{"formula": "the gas-phase dissociative ionization e⁻ + Se(OH)2 → Se(OH)⁺ + OH + 2 e⁻", "xc": "B2GP-PLYP-D3(BJ)//ωB97X-D3(BJ)", "remark": "not checked against measurements", "0 K thermochemical threshold energy [eV]": 11.89}
{"formula": "amorphous oxide of In and Ga in the atomic ratio 2:1", "case": "O atom (bonded to 3 In and 1 Ga; 2.44 Å from the defect) at interstitial H (charge +1; as a hydroxyl; nearest metals In at 2.5 Å, In at 2.6 Å, Ga at 2.6 Å, In at 2.6 Å and In at 2.7 Å)", "xc": "r²SCAN", "remark": "such values missed their lab check; a learned potential made the glass", "C_Q(¹⁷O) [MHz]": 1.65, "quadrupolar asymmetry parameter η_Q": 0.84}